* face-centered cubic metallic lead: DFT (r2SCAN) bulk modulus K 44 GPa; vs lab value: bulk modulus 43 GPa (fcc)